Computed values

[LDA on PBEsol geometries] NiAl (space group Pm-3m), randomly placed Sb atoms on Al sites, 11.8 per 100 lattice sites, or 24% of the Al sites (remark: a cell changed shape, which a film might not allow): Fermi-level DOS per atom = 0.36 states/(eV atom)
[r2SCAN on HSE06 geometries] monoclinic hafnium dioxide (space group P21/c), (Cu_i–Zr_Hf) defect complex, charge +2, spin 1/2, about C1 symmetry, nucleus: Hf with 7 O at 2.04 to 2.23 Å and 1 Cu at 2.55 Å, 2.55 Å from the atom with the most spin, the higher in isotropic coupling's size of 2 such: local spin population from Voronoi analysis = -0.006 electrons
[harmonic transition-state theory on r2SCAN+rVV10//rev-vdW-DF2] CH3C(CH2)CH2* → CH3C(CH)CH2* + H* on Al/Cu-terminated η2-CuAl(001) (axes b < c < a) (remark: the same calculation in rev-vdW-DF2 missed its lab check on barriers): 200 °C forward rate constant, log10(k/s⁻¹) = -1.4, 300 °C forward rate constant, log10(k/s⁻¹) = 1.1, 400 °C forward rate constant, log10(k/s⁻¹) = 2.9, log10(k_rev/s⁻¹) at 300 °C, per site at unit coverages = 5.4
[r²SCAN] InAs (indium(III) arsenide) (space group F-43m), under [100] uniaxial compressive stress: elastic strain energy per atom under a compressive strain of 12% = 55.5 meV per atom, elastic strain energy per atom under a compressive strain of 14% = 73.3 meV per atom, elastic strain energy per atom under a compressive strain of 16% = 92.7 meV per atom, elastic strain energy per atom under a compressive strain of 18% = 113.8 meV per atom, elastic strain energy per atom under a compressive strain of 20% = 136.3 meV per atom, elastic strain energy per atom under a compressive strain of 22% = 159.9 meV per atom
[r²SCAN] amorphous ternary oxide containing indium and zinc in a mole ratio of 5 to 1, O atom (bonded to 3 In and 1 Zn; 3.11 Å from the defect) at an O vacancy holding one H (charge -1; as H on metal; the missing O was bonded to 3 In; nearest metals In at 1.7 Å, In at 1.9 Å, In at 2.3 Å, Zn at 3.0 Å and In at 3.8 Å) (remark: such values missed their lab check; a learned potential made the glass; it may ionize in a larger cell; metals trap two of the electrons, and in HSE06 such forms are almost never as stable as charge +1): electric quadrupole coupling constant C_Q of the O-17 nucleus = -1.00 MHz, quadrupolar asymmetry parameter ηQ = 0.83
[HSE] an N vacancy near the interface of Si2N2O on Si(001), 0.2 Å into the Si from interface 1, at a site bonded to 3 Si (remark: one site in one model; the defect moves or rebonds away from this site; this method missed its lab check): Hubbard U of the defect level, U_eff, with q = 0 as the middle charge state = 0.10 eV
[r²SCAN] amorphous ternary oxide containing indium and zinc in a mole ratio of 2 to 1, interstitial H (charge +1) (remark: not checked against measurements; a learned potential made the glass; with the core hole its sign may differ; some sites aren't minima in HSE06; some sites include a lasting rearrangement of the glass): 1σ of the initial-state O 1s ΔBE across 32 sites (mean over non-OH O within 4 Å of the defect, vs. the same atoms without the defect) = 0.07 eV
[r2SCAN+rVV10] hydroxylated monoclinic ZrO2(-111), with 4.5 bridging OH per nm², reaction O-H* + AlMe2Cl → O-AlMeCl* + CH4 (first ligand exchange), 1.33 nm² cell (remark: this method missed its lab check on barriers; a lower path may exist): transition-state energy relative to the adsorbed state = 0.72 eV
[HSE06 on r2SCAN geometries] amorphous Ga2O3, Ga atom (bonded to 4 O at 1.81 to 1.89 Å), pristine, quenched model 6 (remark: such values missed their lab check; a learned potential made the glass): ⁷¹Ga quadrupolar coupling constant C_Q = -19.4 MHz
[r2SCAN with HSE06 band edges] ordered Mg0.25Zn0.75Se (space group P-43m), point defect H_Se, ordered alloy (remark: this method missed its lab check): max. stable charge state q = 1 e, q_min (lowest stable charge state) = -1 e
[r2SCAN on r2SCAN+rVV10 geometries] clean Al(111), O atom (in C6O5W; bonded to C; one of 5 alike) of reacted W(CO)6 (split into C6O5W (on Al) and O (on Al)), θ = 0.91 nm⁻² (remark: other products may be lower): Bader atomic charge q(O) in the electronic ground state = -1.16 e, net Bader charge of the core-ionized oxygen atom, core-hole charge included = -0.74 e, adsorbate Bader electron gain in the core-hole state (overstates charge transfer) = 0.67, range of initial-state O 1s core-level shifts among like atoms (max − min) = 0.79 eV
[ωB97X-D3(BJ)] reactant adduct in the vapor-phase ligand-exchange step ScCl3 + GeH4 → ScHCl2 + GeH3Cl, multiplicity = 1: r_Sc–Cl (bond cleaved in the reaction) = 2.29 angstrom, Mayer bond order for the scandium–chlorine bond that undergoes cleavage in the reaction = 1.04, r_Ge–H (bond cleaved in the reaction) = 1.57 angstrom, Mayer bond order for the germanium–hydrogen bond that undergoes cleavage in the reaction = 0.71, d(Sc–H) for the bond formed by the reaction = 2.09 angstrom, Mayer bond order of the Sc–H bond formed in the reaction = 0.24
[optB88-vdW on rev-vdW-DF2 geometries] unmodified RuAl (110) surface, ordered monolayer of the alkyne C14H26 (R-C≡CH → RCC* + ½ H2, R = dodecyl), 3.19 molecules/nm², 2 per cell (remark: this kind of calculation missed its lab check; r2SCAN+rVV10's magnetism here may be an artefact; such changes were mostly too negative; noisy by about 0.05 eV): ΔΦ = -1.03 eV
[PBEsol + harmonic transition-state theory on rescaled r2SCAN geometries and vibrations] Ta (tantalum metal) (space group Im-3m), sulfur interstitial migration, p(S2) = 1 bar, dilute-solution approximation, compound formation neglected (remark: not checked against measurements; beyond the dilute limit, so only a formal value): log10 permeability in atoms/(m·s) at 100 °C = 13.5, log10 permeability in atoms/(m·s) at 400 °C = 15.1, log10 permeability in atoms/(m·s) at 800 °C = 16.0
[DD-r2SCAN] ZB gallium(III) arsenide, (V_As–Te_As) defect complex, spin-polarized, total moment 1 μB at charge state +1 and 0 μB at charge state 0 (remark: one charge is never the lowest (negative U); one vibration describes it poorly; such values missed their lab check): effective phonon energy ħΩ in charge state +1, along the +1/0 configuration coordinate = 9 meV, SHR in charge state 0, from the geometry of charge state +1 = 42, effective phonon energy ħΩ in charge state 0, along the +1/0 configuration coordinate = 12 meV, emission linewidth at 0 K for electron capture by the +1 charge state = 0.08 eV
[ωB97X-D3(BJ)] post-reaction complex of the ligand exchange RuF5 + TiCl4 → RuClF4 + TiCl3F in the gas phase, quartet electronic state: excess of spin-up over spin-down electrons on the first reactant's atoms = 2.71
[r2SCAN+rVV10] low-cristobalite SiO2(101) (single-silanol coverage: 4.9 nm⁻²), loss peak (mostly the antisymmetric Si-O stretch of O bonded to two Si) in the infrared difference spectrum (after less before, reacting groups only, field normal to the surface, 20 cm-1 line width) of the step O-SiMe3* + AlMe2(OiPr) → O-AlMe(OiPr)* + SiMe4 (earlier: SiMe3(NMe2) binds at O-H and loses NMe2 as HNMe2), supercell cross-section 1.6 nm² (remark: not checked against measurements; the product may have lower forms): decrease in IR intensity per cell (single-line equivalent, matched by peak height) = 340 km/mol
[r2SCAN+rVV10//rev-vdW-DF2] solid Sm(C5H4SiMe3)3 (C5H4SiMe3 has SMILES C[Si](C)(C)c1cc[cH-]c1), molecular lattice, primitive orthorhombic, sp. gr. Pbca, Z = 8 (remark: the same calculation in rev-vdW-DF2 missed its lab check on differences between like compounds): E_sub (no ZPE or thermal corrections) = 151.9 kJ mol⁻¹, Δ_subH at 298 K (approximated by static Δ_subE − 2RT) = 146.9 kJ mol⁻¹
[rev-vdW-DF2 + harmonic transition-state theory] migration of the F atom from a deeper site toward the Sc-terminated (010) surface of ScSi, a, b, c with c < a < b, 1.7 atoms of F per nm², segregation from the most stable site ≤ 2.15 Å deep to the most stable surface site (remark: not checked against measurements; run without spin, though it may be magnetic; metastable, as a structure with a displaced host atom lies lower; a lower minimum on the inner side makes the barrier from there higher; the saddle leads to a state with a displaced host atom): base-10 logarithm of the rate constant in s⁻¹ at 200 °C = 10.5, base-10 logarithm of the rate constant in s⁻¹ at 300 °C = 10.9, base-10 logarithm of the rate constant in s⁻¹ at 400 °C = 11.2
[r2SCAN ΔSCF on r2SCAN+rVV10 geometries] clean C54 TiSi2(001) surface, Ti atom (in C6H18N3Ti; bonded to 3 N and H, and to 2 Si of the surface) of reacted TiCp(NMe2)3 (split into C6H18N3Ti (on Si and Ti) and C5H5 (on Ti)), θ = 0.64 nm⁻² (remark: not checked against measurements; the thin slab distorts; the surface is metastable, as it has a lower form; other products may be lower; less sure for a transition metal in a compound): core-level Ti 2p3/2 binding-energy shift (relative to Ti bonded to 3 N and 5 C in gaseous TiCp(NMe2)3, after adding the adsorbate-free surface's work function) = -2.46 eV, initial-state part of the Ti 2p3/2 shift (relative to Ti bonded to 3 N and 5 C in gaseous TiCp(NMe2)3, after adding the adsorbate-free surface's work function) = 0.49 eV, final-state (screening) part of the Ti 2p3/2 shift (relative to Ti bonded to 3 N and 5 C in gaseous TiCp(NMe2)3, after adding the adsorbate-free surface's work function) = -2.95 eV
[transition-state theory on RPBE//r2SCAN+rVV10] β-ZrF4(-111) surface, ligand transfer F* + SnCl4 → Cl* + SnFCl3, which hands Cl to a top Zr atom (originally bonded to 6 F), 1.80 nm^2 surface supercell (remark: r2SCAN+rVV10 missed its lab check on barriers; a lower path may exist; the products lie above the transition state; the saddle may be that of another motion): log10 of the rate per empty site in s⁻¹ for gas-phase reactant at 1 Torr crossing the barrier at 150 °C = -14.5, log10 of the rate per empty site in s⁻¹ for gas-phase reactant at 1 Torr crossing the barrier at 250 °C = -11.7, log10 of the rate per empty site in s⁻¹ for gas-phase reactant at 1 Torr crossing the barrier at 350 °C = -9.7
[r²SCAN] WSi2 (tungsten silicide) (space group I4/mmm), point defect H_i, H at its preferred site, with 2 Si and 2 W in its coordination shell: H Bader charge = -0.63 e, H Bader volume = 3.8 Å³
[HSE06 on r2SCAN geometries] excess Y atom dissolved in OSG (SiCOH) with 1 methyl : 3 Si, charge state q = +2, electron chemical potential at midgap, average over the cells' most stable sites (remark: not checked against measurements; the glass is a bond-switching model): solution energy relative to a free Y atom = -3.81 eV
[r2SCAN ΔSCF on r2SCAN+rVV10 geometries] clean CoSi2(111) surface with Si–Co–Si trilayer termination, surface Si atom (bonded to 3 Co and Si, and to Hf of the adsorbate; level with the adsorbate-free surface's top heavy atom) beside intact adsorbed HfI4, θ = 0.91 nm⁻² (remark: its lab check passed, but had no case like this; at best metastable, as a reacted form is lower): Si 2p3/2 core-level binding energy (CLBE, Fermi-level reference, aligned to one measured peak) = 98.73 eV, XPS chemical shift of Si 2p3/2 from the substrate component = -0.65 eV, initial-state term of ΔEB(Si 2p3/2) relative to the substrate line = -0.37 eV, Si 2p3/2 final-state shift vs. the substrate line = -0.28 eV